Calculated properties

Q: What does HSE give for the (111) face of strontium tin oxide (Sr$_{3}$Sn$_{2}$O$_{7}$) [Cmcm, no. 63] (outermost layer O, subsurface 2 Sr, from the bulk band edges)?
A: The electron affinity is 1.5 eV.

Task: estimate the PBE0 result for F on O's site in monoclinic ZrO2 [P21/c].
Answer: transition level above valence band (+1/0) 5.48 eV

Q: What does r²SCAN+rVV10 with HSE06 band edges give for the point defect V$_\text{P}$ in silver phosphide (AgP$_{15}$) [P$\bar{1}$, no. 2] (atomic position 2i: 0.37, 0.55, 0.63) (remark: further charges may be stable)?
A: The transition level above valence band (+1/-1) is 0.95 eV and the transition level below conduction band (+1/-1) is 0.69 eV.

Q: What does r²SCAN give for Ti$_{5}$Si$_{3}$C (0001) [P6$_{3}$/mcm, no. 193] (outermost layer a half-occupied layer of Ti$_{2}$C, subsurface Ti$_{3}$Si$_{3}$)?
A: The tensile surface stress averaged over directions is 0.1 N/m.